Computed values

Calculations on NiPdSe4 in P2/m with r2SCAN+rVV10 yield a zz component of the Ni electric-field-gradient tensor in its principal axis system of 0.88 ×10²¹ V/m², an asymmetry parameter η of the Ni EFG tensor of 0.94, an absolute value of the nuclear quadrupole coupling constant of nickel of 3.44 MHz and a maximum nickel nuclear quadrupole resonance (NQR) frequency of 1.96 MHz.